Calculated properties

crystal, functional, remark, result
hexagonal Re (0001)/orthorhombic Sb₂Se₃ (100), r2SCAN+rVV10, this method failed a lab check: work of separation, work of separation 1.91 J/m²
"rutile IrO₂ (110)/TiO₂ (100) [P4₂/mnm], lattice match 3", r2SCAN+rVV10, this method failed a lab check: work of separation, work of separation 1.34 J/m²
orthorhombic AgCuS (100)/trigonal Se (10-10), r2SCAN+rVV10, -, work of separation 0.301 J/m²; shortest distance across 2.35 Å; interface dipole 0.596 eV
hexagonal LaSeF (10-10)/tetragonal SnF₄ (001), r2SCAN+rVV10, -, work of separation 0.587 J/m²; shortest distance across 2.61 Å; interface dipole -1.59 eV
cubic Ba₃SnO (111)/cubic BaF₂ (111), r2SCAN+rVV10, this method failed a lab check: work of separation, work of separation 0.895 J/m²
cubic Si (110)/monoclinic SrBi₂O₄ (100), r2SCAN+rVV10, -, work of separation 0.725 J/m²; shortest distance across 1.62 Å; interface dipole 1.69 eV
"hexagonal Nb₃Te₄ (10-10)/CsCl-type TmTl (110), lattice match 2", r2SCAN+rVV10, -, work of separation 1.35 J/m²; shortest distance across 2.81 Å; contact potential -0.125 eV
P-62m TaN(10-10) on Fd-3m MgAl2O4(111), r2SCAN+rVV10, this method failed a lab check: work of separation, work of separation 4.20 J/m²
orthorhombic Ag₂GeS₃ (010)/hexagonal ZnO (0001)A, r2SCAN+rVV10, -, work of separation 1.22 J/m²; shortest distance across 1.77 Å; interface dipole 0.244 eV
Pm-3m RuAl(110) on Ia-3 Sc2O3(110), r2SCAN+rVV10, this method failed a lab check: work of separation, work of separation 1.35 J/m²
bcc Ta (110)/α-BiTaO₄ (010), r2SCAN+rVV10, this method failed a lab check: work of separation, work of separation 1.58 J/m²
δ-NbN (100)/cubic Ca (100), r2SCAN+rVV10, -, work of separation 1.27 J/m²; shortest distance across 2.39 Å; contact potential 0.411 eV
cubic AlP (100)/cubic CdS (110), r2SCAN+rVV10, -, work of separation 1.23 J/m²; shortest distance across 2.15 Å; interface dipole 1.17 eV
P-3m1 BaMg2Sb2(0001) on P42/mnm SnO2(100), r2SCAN+rVV10, -, work of separation 1.10 J/m²; shortest distance across 1.95 Å; interface dipole -2.04 eV
"cubic ZnS (110)/stannite Ag₂ZnSnS₄ (001), lattice match 2", r2SCAN+rVV10, -, work of separation 0.367 J/m²; shortest distance across 2.50 Å; interface dipole -0.0471 eV
rhombohedral InSe (0001)/orthorhombic BaZnOS (011), r2SCAN+rVV10, -, work of separation 0.331 J/m²; shortest distance across 3.45 Å; interface dipole 0.174 eV